Ba2B2O5 (P21/c) by r²SCAN => calculated electronic band gap 4.4 eV
Cs2Zn(SO4)2·6H2O (P2_1/c) by r²SCAN => hole mass along the b-axis 17 m_e, effective mass of holes in a direction inclined at 2° to [101] 24 m_e, hole effective mass at 20° from the a axis 45 m_e
RbNiCl3 (P6_3/mmc) by r²SCAN+U => magnetization M 0.0 Bohr magnetons per atom
8H-BaMnO3 (P6_3/mmc) by HSE => calculated electronic band gap 3.5 eV
RbMnVI6 (C2) by r²SCAN+U+rVV10 shifted to the HSE06 gap => calculated absorption onset energy minus bandgap 0.15 eV, absorption threshold for vertical transitions at α = 10 μm⁻¹ 3.56 eV, optical absorption coefficient for vertical transitions at a wavelength of 589 nm 3.4 per μm, η_max of an ideal 0.5 μm thick solar cell (direct transitions only) 24.6 %
Mg6Ga2Al (C2/m) by r²SCAN => mean Bader effective charge Q_B of Mg 1.07 e, mean Bader effective charge Q_B of Ga -2.50 e, mean Bader effective charge Q_B of Al -1.44 e
Hf2Cr3Si (P6_3/mmc) by r²SCAN => ⟨V_Bader⟩(Hf) 14.4 Å3, ⟨V_Bader⟩(Cr) 14.3 Å3, ⟨V_Bader⟩(Si) 18.4 Å3
La2ZrSe5 (Pnma) by r²SCAN+rVV10 => incompressibility 71 GPa
Mg2Au9Zn3 (C222) by r²SCAN => ⟨V_Bader⟩(Mg) 6.7 Å3, ⟨V_Bader⟩(Au) 22.2 Å3, ⟨V_Bader⟩(Zn) 11.4 Å3
DyBiBr6 (C2) by r²SCAN+rVV10 => mean Bader effective charge Q_B of Dy 2.02 e, mean Bader effective charge Q_B of Bi 1.52 e, mean Bader effective charge Q_B of Br -0.59 e
ZrTiSbAs (P-6m2) by r²SCAN => lightness (L*) 75, CIE a* 0.00, CIELAB b* 1, C* (CIELAB color) 1
Na2CaOsCl8 (P2/m) by r²SCAN+rVV10 => electron effective mass m* 45.00 m_e
C13H13NO (P-1) by r²SCAN+rVV10 => E above hull 158 meV/atom, energy of cohesion 5.04 eV/atom, crystallographic density D_x 1.36 g/cm^3
C17H38N4O3 (P1) by r²SCAN+rVV10 => mean Bader effective charge Q_B of C 0.32 e, mean Bader effective charge Q_B of H 0.07 e, mean Bader effective charge Q_B of O -1.20 e, mean Bader effective charge Q_B of N -1.11 e
La6MgSn (P4/mmm) by r²SCAN => formation enthalpy -0.3 eV/atom
YAu2Ga3 (C2/m) by r²SCAN => ⟨V_Bader⟩(Y) 15.6 Å3, ⟨V_Bader⟩(Au) 25.0 Å3, ⟨V_Bader⟩(Ga) 16.4 Å3
Bi2SeS2 (Immm) by r²SCAN+rVV10 => calculated derivative of the smallest direct gap with respect to ln V 3.79 eV, modulus of hydrostatic compression 35.7 GPa
Rb2BaUSe4 (P2/m) by r²SCAN+rVV10 => E above hull 11 meV/atom, energy of cohesion 4.35 eV/atom, crystallographic density D_x 5.20 g/cm^3, formation energy E_f calculated with spin–orbit coupling (SOC) -1.766 eV/atom
Ca3AuZn2 (P4/mmm) by r²SCAN => Re(ε) at 633 nm -6.3, ε″(633 nm) 3.9
ordered Nb3In0.75Ga0.25 (Pmmm) by r²SCAN => Drude plasma energy ħΩ_p 3.11 eV, rms Fermi velocity ⟨v_F²⟩^(1/2) 2.14 ×10⁵ m/s, ρλ 12.2 ×10⁻¹⁶ Ω m², lowest plasma frequency ω_p 3.00 eV, ω_p,max 3.18 eV, product of resistivity and electron mean free path along the most favourable axis 11.7 ×10⁻¹⁶ Ω m²
YMoSi (Pnma) by r²SCAN => Re(ε) at 633 nm 6.7, ε″(633 nm) 22
FeRuRh2Ir4 (P4/mmm) by r²SCAN+SOC => magnetocrystalline anisotropy constant 2.34 MJ/m³, magnetic anisotropy energy (MAE) 1.6 meV per magnetic atom
Er3Fe4Ge4 (Immm) by r²SCAN => electric field gradient V_zz at Fe -4.23 ×10²¹ V/m², Fe-site field-gradient asymmetry parameter 0.66
Ba2Au2HgH6 (C2/m) by r²SCAN => electric field gradient V_zz at Ba 2.95 ×10²¹ V/m², Ba-site field-gradient asymmetry parameter 0.81, size of the Ba NMR quadrupolar coupling C_Q 16.8 MHz, position of the highest-frequency peak in the barium NQR spectrum 9.30 MHz